First-principles data

Calculations on vacancy-assisted Os migration in gold in Fm-3m (substitutional on the Au site, paired with V_Au) with RPBE on r²SCAN geometries (remark: not checked against measurements) yield a highest saddle-point energy for solute jumps, relative to the most stable solute–vacancy pair of 1.44 eV.